Ba2Mg2MnF10 (barium magnesium manganese fluoride) (C2/m)
functional: r2SCAN+U
elastic constant C46: 1.3 GPa